First-principles data

Crystal & Symmetry & System & Functional & Remark & E − E(C2/m ordering) [meV atom⁻¹] \\
\hline
YScN2 & C2/m & R-3m order & PET-OMat-S (machine-learned potential) & - & -5.969 \\
monoclinic Hf2CN & #12 & R-3m ordering & SevenNet-l3i5 (machine-learned potential) & - & -16.81 \\
MgZnO2 & P4/mmm & - & WC & doubtful: it includes the strain energy of another functional's geometry & -1.462 \\